Calculated properties

- double perovskite WMgCa2O6: DFT (PBE) magnetic moment 0.00 μ_B/atom
- C4N2Cl8 [C2/m, No. 12]: r2SCAN+D4 E_f 0.00 eV atom⁻¹
- Cs2SCl6 [Fm-3m], no spin: r2SCAN meta-GGA mass per unit volume 3.09 g/cm3, cohesive energy (E_coh) 2.57 eV atom⁻¹
- Li3NbSe4 [P-43m]: r2SCAN meta-GGA mass per unit volume 2.90 g/cm3, energy relative to competing phases 20 meV atom⁻¹, cohesive energy (E_coh) 3.83 eV atom⁻¹
- YIr5 [P6/mmm]: r2SCAN meta-GGA modulus of rigidity (G) 105 GPa, tensile modulus 276 GPa
- Cr2FeMnO8 [Pmma, No. 51]: r2SCAN+U (remark: the magnetic order is undecided) magnetic moment 0.00 μ_B/atom
- alpha-PbF2 [Pnma]: DFT (PBE) E_f -2.35 eV atom⁻¹ [measured: formation enthalpy = -676.97 kJ/mol, or -2.3388 eV/atom (alpha, 298.15 K)]
- CrK2P2 [Ibam, No. 72]: r2SCAN meta-GGA atomic volume 27.2 Å³ per atom